formula & case & method & remark & result \\
\hline
heavily doped InGaZnO4 (R3m) in which 1.4×10²¹ boron atoms per cm³ replace 11.1% of the gallium atoms & Ga, Zn in separate layers, ordered array of neutral dopants, undoped-host r2SCAN cell, site point group Cs & r²SCAN & not checked against measurements; the cell's shape limits the site symmetry; another form is close in energy, and other methods may prefer it & mean nearest-neighbor distance of B 1.876 Å; shortest nearest-neighbor distance of B 1.486 Å; longest nearest-neighbor distance of B 3.242 Å; displacement of B from the lattice site 0.43 Å; mean nearest-neighbor distance of the replaced atom in the undoped host 1.932 Å \\
Si3Ge (P-4m2) with B on 0.521% of the Si sites (1.9×10²⁰ cm⁻³) & ordered alloy, periodic array of neutral dopants, site beside 4 Si, at the undoped r2SCAN lattice, site symmetry -42m & r²SCAN & not checked against measurements; another form is close in energy, and other methods may prefer it & mean nearest-neighbor distance of B 2.087 Å; displacement of B from the lattice site 0.00 Å; mean nearest-neighbor distance of the replaced atom in the undoped host 2.362 Å; mean linear lattice strain if the cell were freed -0.117 %; lattice strain along c if the cell were freed -0.103 %; lattice strain perpendicular to c if the cell were freed -0.124 % \\